DFT results

Formula, Symmetry, Case, Functional, Remark, Result
V7Ir, I4/mmm, -, LDA, doubtful: it includes the strain energy of another functional's geometry, formation energy -0.27 eV/atom
monoclinic Li2SbSeTe3Y, #6, -, r2SCAN, -, volume 27.8 Å³/atom
orthorhombic cesium copper chloride Cs2CuCl, #63, -, r2SCAN, -, lowest optical phonon at the zone centre (negative if imaginary) 12.78 cm⁻¹
NaBeAs, P-6m2, -, r2SCAN, -, hole mass (harmonic mean over directions) 0.538 m_e
monoclinic Ge2Si3Sn3, #8, -, r2SCAN, -, volume 26.1 Å³/atom
Sn3Ge3C4, R3m, -, PET-OMat-S (machine-learned potential), without LO-TO splitting, highest zone-center phonon 850 cm-1
trigonal intermetallic RuAl3, #164, -, PBEsol, -, resistivity from phonons at 300 K (in the basal plane) 16.08 μΩ cm; resistivity from phonons at 300 K (along c) 12.23 μΩ cm; electron-phonon coupling constant λ 0.715; electrons' mean free path at 300 K 6.758 nm
rhombohedral Au3Bi2H3La3Sb, #146, -, r2SCAN, -, volume 21.9 Å³/atom
monoclinic Cd2Hg2MgS6Zn, #8, -, HSE06, -, theoretical smallest direct gap 1.851 eV
NiAu2AgIn, P3m1, -, r2SCAN, -, volume 18.3 Å³/atom
rhombohedral intermetallic RuAg4, #166, using the RuPt4 cell parameters, r2SCAN, -, density of states within about 0.2 eV of the Fermi level 0.473 states/eV per atom; spin polarisation near the Fermi level -31.65 %
CdZn4S3Te2, R3m, +1.5% biaxial strain in the (11-20) plane, r2SCAN, -, lowest optical phonon at the zone centre (negative if imaginary) 29.29 cm⁻¹